First-principles data

formula; space group; case; method; remark; result
α-cristobalite SiO2(101) with 2.4 OSiMe3 and 2.4 OH per nm²; -; "N atom (in a molecule with no bond to the surface; bonded to 2 C and Si; one of 3 alike) of intact adsorbed SiH(NMe2)3, coverage 0.61 per nm²"; r2SCAN+rVV10; one of several forms of this termination; "length of the N–C bond 1.45 Å; length of the N–Si bond 1.72 Å; height h above the top non-H atom of the adsorbate-free slab 1.7 Å"
Ir(111) (clean surface); -; N atom (bonded to C and Ta, and to Ir of the surface) of intact adsorbed Ta(NtBu)(NEt2)3, surface coverage 0.63 nm⁻²; r2SCAN+rVV10; -; "length of the N–C bond 1.50 Å; length of the N–Ta bond 1.92 Å; N–Ir bond length to the surface 2.17 Å; height h above the top non-H atom of the adsorbate-free slab 2.4 Å"
Si(100)-2×1 surface saturated with H–Si–Si–OH dimers, all oriented the same way within a row; -; "N atom (in C12H31MoN4; bonded to C and Mo; one of 2 alike) of reacted Mo(NtBu)2(NMe2)2 (turned into C12H31MoN4 (with H from the slab, on O)), surface coverage 0.42 nm⁻²"; r2SCAN+rVV10; "the surface is metastable, as it has a lower form; other products may be lower"; "length of the N–C bond 1.44 Å; length of the N–Mo bond 1.75 Å; height h above the top non-H atom of the adsorbate-free slab 3.3 Å"
Rh(111) (clean surface); -; "N atom (in C2H6N; bonded to 2 C, and to 2 Rh of the surface) of the adsorbed product of the step SiMe3* → SiMe2* + Me* (earlier: SiMe3(NMe2) dissociates at its bond to NMe2), surface coverage 1.01 nm⁻²"; r2SCAN+rVV10; the product may have lower forms; "length of the N–C bond 1.46 Å; N–Rh bond length to the surface 2.09 Å; height h above the top non-H atom of the adsorbate-free slab 1.8 Å"
4H-SiC; P63mc; As on Si's site next to interstitial N, 4H polytype, charge 0, C1 symmetry; RPBE at r2SCAN's lattice; -; length of the defect's N-C bond 1.419 Å
NiSi(010) (clean surface, Pnma indexing, b = shortest axis); -; N atom (bonded to 2 C and Ta, and to Si of the surface) of intact adsorbed Ta(NtBu)(NEt2)3, surface coverage 0.44 nm⁻²; r2SCAN+rVV10; "the thin slab distorts; the surface is metastable, as it has a lower form"; "length of the N–C bond 1.50 Å; length of the N–Ta bond 2.21 Å; N–Si bond length to the surface 1.93 Å; height h above the top non-H atom of the adsorbate-free slab 2.0 Å"
pristine (110) facet of rutile-type TiO2; -; "N atom (in C2H6N; bonded to 2 C, and to Ti of the surface) of reacted Hf(NMe2)4 (split into C6H18HfN3 (on O and Ti) and C2H6N (on Ti)), surface coverage 0.87 nm⁻²"; r2SCAN+rVV10; other products may be lower; "length of the N–C bond 1.45 Å; N–Ti bond length to the surface 1.88 Å; height h above the top non-H atom of the adsorbate-free slab 1.0 Å"